With r²SCAN+rVV10, we obtain for TiCoLa₂S₅ in Pnnm, no. 58 an enthalpy of formation of -1.9 eV/atom.
Calculations on Zn₃CrP₄ in Pca2₁, no. 29 with r²SCAN+rVV10 yield an enthalpy of formation of -0.2 eV/atom.